We ran r²SCAN on HSE06 geometries on Mn replacing Mg in cubic MgO (space group #225) (charge +2, spin 3/2, about Oh symmetry, nucleus: Mg with 6 O at 2.06 to 2.13 Å, 3.0 Å from the atom with the most spin, mean of 12 alike) and found that its ²⁵Mg quadrupolar coupling constant CQ is -2.03 MHz and its atomic spin population (Voronoi partitioning) is 0.002 electrons.